RbKSnO3 (C2/c) by DFT (r2SCAN) => formation energy -1.77 eV per atom
BaCeN2 (P6_3/mmc) by DFT (r2SCAN) => formation energy -1.28 eV per atom
RaTe (Pm-3m) by r2SCAN+rVV10 => formation energy -1.89 eV per atom
MgTiIr2Sb2 (P-4m2) by DFT (r2SCAN) => formation energy -0.68 eV per atom
LuHfCo2 (Fm-3m) by DFT (r2SCAN) => formation energy -0.30 eV per atom
Rb2PtBr4 (P4/mmm) by r2SCAN+rVV10 => formation energy -1.28 eV per atom
ZrSi2N4 (P-3m1) by r2SCAN+rVV10 => formation energy -1.27 eV per atom
Nb3B3C (Cmcm) by DFT (r2SCAN) => formation energy -0.78 eV per atom
La3PbO (Pm-3m) by DFT (r2SCAN) => formation energy -1.62 eV per atom
Cs2Li3YO4 (Ibam) by DFT (PBE) => formation energy -1.95 eV per atom
Ca3H2CO4 (C2) by DFT (r2SCAN) => formation energy -2.14 eV per atom
ZrGeSb (P4/nmm) by DFT (PBE) => formation energy -0.60 eV per atom
RbMgGaF6 (F-43m) by DFT (r2SCAN) => formation energy -3.25 eV per atom
CrFeB2 (Amm2) by DFT (r2SCAN) => formation energy -0.35 eV per atom
PaNiGa5 (P4/mmm) by DFT (r2SCAN) => formation energy -0.43 eV per atom
Ba2PtAg (P21/m) by DFT (r2SCAN) => formation energy -0.58 eV per atom
ScMg2 (P-3m1) by DFT (r2SCAN) => formation energy 0.00 eV per atom
VAs (Cmcm) by DFT (r2SCAN) => formation energy -0.66 eV per atom
Th2Sb (I4/mmm) by DFT (PBE) => formation energy -0.63 eV per atom
AcSBr (P6_3mc) by r2SCAN+rVV10 => formation energy -2.45 eV per atom
LaTh2Ni2 (Cmmm) by r2SCAN+rVV10 => formation energy -0.25 eV per atom
NaBaH3 (R-3c) by DFT (r2SCAN) => formation energy -0.48 eV per atom
Ti4Ta2Ga2C5 (P-3m1) by DFT (r2SCAN) => formation energy -0.82 eV per atom
CaSnN2 (R-3m) by DFT (r2SCAN) => formation energy -0.60 eV per atom
KRh2ZnAs (I4/mmm) by r2SCAN+rVV10 => formation energy -0.48 eV per atom
CsOs2B2 (I4/mmm) by r2SCAN+rVV10 => formation energy 0.08 eV per atom
ZrNiGa (P-62m) by DFT (r2SCAN) => formation energy -0.69 eV per atom
Na2Ca3S4 (R-3m) by DFT (r2SCAN) => formation energy -2.02 eV per atom
SrLu2O4 (Pnma) by r2SCAN+rVV10 => formation energy -3.70 eV per atom
Rb2Sn2O3 (C2/m) by DFT (r2SCAN) => formation energy -1.57 eV per atom
DyZrSb (I4/mmm) by r2SCAN+rVV10 => formation energy -0.95 eV per atom
Rh8PtAu (P4/mmm) by DFT (r2SCAN) => formation energy 0.04 eV per atom